formula & case & theory & remark & C_Q (e²qQ/h) of ¹⁷O [MHz] & electric-field-gradient (EFG) asymmetry η \\
\hline
amorphous In-Zn oxide (In:Zn = 1:1) & O atom (bonded to 4 In; 2.93 Å from the defect) at interstitial H (charge -1; as a hydroxyl; nearest metals In at 2.6 Å, In at 2.7 Å, In at 2.7 Å, Zn at 2.9 Å and Zn at 3.1 Å) & r2SCAN meta-GGA & such values missed their lab check; a learned potential made the glass; metals trap two of the electrons, and in HSE06 such forms are almost never as stable as charge +1; includes a lasting rearrangement of the glass & -0.75 & 0.69 \\